Simulation summary

formula; system; method; shortest bond from adsorbate F to surface Pt [Å]
F2 adsorbed on bare Pt(111); coverage 0.94 per nm², reacted: split into 2 × F (on Pt), 1 F-F bond opened; RPBE; 1.98